First-principles data

Q: What does r2SCAN+rVV10 give for Sn3BrCl5 (space group Amm2)?
A: The density is 4.30 g/cm³, the energy above the convex hull of competing phases is 22 meV/atom and the E_coh is 3.18 eV per atom.

Q: What does r2SCAN give for monoclinic Co₂HTeO₆ (space group P2₁)?
A: The density is 5.81 g/cm³, the energy above the convex hull of competing phases is 74 meV/atom and the E_coh is 4.23 eV per atom.

Task: estimate the r2SCAN result for tetragonal ScNbO₄ (space group P4̄2₁m).
Answer: density 4.71 g/cm³ and E_coh 6.97 eV per atom

Q: What does r2SCAN give for tetragonal CaMnSi (space group P4/nmm)?
A: The density is 3.29 g/cm³ and the E_coh is 3.85 eV per atom.

Task: estimate the r2SCAN+U result for double perovskite Lu₂CoMnO₆.
Answer: density 8.72 g/cm³ and energy above the convex hull of competing phases -4 meV/atom

Q: What does PBE give for hexagonal W₂OsBe₃ (space group P6₃/mmc)?
A: The density is 13.69 g/cm³, the energy above the convex hull of competing phases is 69 meV/atom, the E_coh is 6.23 eV per atom and the N(EF) is 0.36 per eV per atom.

Q: What does r2SCAN give for cubic Ti₆PbBi (space group F4₁32)?
A: The density is 7.77 g/cm³, the E_coh is 4.32 eV per atom and the N(EF) is 0.96 per eV per atom.

Task: estimate the r2SCAN result for NaPbFe2O6 (space group Fm-3m).
Answer: density 6.80 g/cm³, E_coh 4.37 eV per atom and N(EF) 0.228 per eV per atom

Task: estimate the r2SCAN+rVV10 result for rhombohedral KMgI₃ (space group R3̄).
Answer: density 3.76 g/cm³, energy above the convex hull of competing phases 50 meV/atom and E_coh 2.78 eV per atom

Task: estimate the r2SCAN+rVV10 result for Mn4CBr4 (space group I-4).
Answer: density 4.25 g/cm³, energy above the convex hull of competing phases 263 meV/atom and E_coh 3.64 eV per atom

Task: estimate the r2SCAN result for orthorhombic Hf₂IrGe (space group Pmc2₁).
Answer: density 13.97 g/cm³, energy above the convex hull of competing phases 12 meV/atom, E_coh 6.82 eV per atom and N(EF) 0.38 per eV per atom

Q: What does r2SCAN give for tetragonal VNi₆Be (space group P4/mmm)?
A: The density is 8.31 g/cm³, the energy above the convex hull of competing phases is 12 meV/atom, the E_coh is 4.76 eV per atom and the N(EF) is 0.54 per eV per atom.

Task: estimate the r2SCAN result for cubic ScRuRhSb (space group F4̄3m) (no spin).
Answer: density 9.46 g/cm³, E_coh 5.25 eV per atom and N(EF) 1.329 per eV per atom

Task: estimate the r2SCAN result for hexagonal LaHSe (space group P6̄m2).
Answer: density 6.06 g/cm³, energy above the convex hull of competing phases 19 meV/atom and E_coh 4.67 eV per atom

Q: What does r2SCAN give for orthorhombic Fe₄NiP (space group Cmcm)?
A: The density is 7.41 g/cm³, the energy above the convex hull of competing phases is 110 meV/atom, the E_coh is 4.57 eV per atom and the N(EF) is 0.51 per eV per atom.

Task: estimate the r2SCAN result for orthorhombic Cs₂AgAs₂O₇ (space group Imm2).
Answer: density 3.40 g/cm³ and E_coh 3.90 eV per atom